r2SCAN+rVV10 predicts that a loss peak (mostly the O-H stretch of OH bonded to Hf; the higher in wavenumber of 2 such) in the infrared difference spectrum (after less before, reacting groups only, field normal to the surface, 20 cm-1 line width) of the step Hf-O-H* + SiH3(NiPr2) → Hf-O-SiH3* + HNiPr2 (earlier: HfCl4 binds at O-H and loses Cl as HCl, then H2O replaces the grafted group's Cl with OH, releasing HCl (three times)) on low-cristobalite SiO2(101) (single-silanol coverage: 4.9 nm⁻²) (slab model with a cell area of 1.6 nm²) (remark: not checked against measurements; the product may have lower forms) has an infrared intensity lost (per cell, as that of one line of the same height) of 100 km/mol.